Simulation summary

We ran r2SCAN+rVV10 on rescaled PBEsol geometries on the [001] step on the (110) surface of MoSi$_2$ (C11b structure, unreconstructed, monolayer-high step) (remark: not checked against measurements; fitted to a few narrow terraces) and found that its inverse-square step repulsion constant A (A/w² contribution to the step energy per length at separation w) is 671 meV Å. We ran r2SCAN+rVV10 on rescaled PBEsol geometries on the [011] step on the (100) surface of Ni in #225 (1 ML high, unreconstructed) (remark: not checked against measurements; fitted to a few narrow terraces) and found that its inverse-square step repulsion constant A (A/w² contribution to the step energy per length at separation w) is 73 meV Å.